Calculated properties

Ni₇Si (No. 225), (211) face | DFT-r2SCAN | E_surf 2.42 J m-2